First-principles data

According to r2SCAN, Ar migration by the interstitial mechanism in Ti5Si3 [P63/mcm] (at the highest saddle for diffusion along [001], Ar next to 3 Ti) has a QTAIM atomic charge q(Ar) of -0.41 e and a Bader atomic volume of argon of 16.1 Å^3.
According to r2SCAN, Ar bound to the Ta vacancy in tantalum nitride (Ta2N) [P-31m, no. 162] (Ar adjacent to 4 N and 5 Ta) has a QTAIM atomic charge q(Ar) of -0.22 e and a Bader atomic volume of argon of 14.8 Å^3.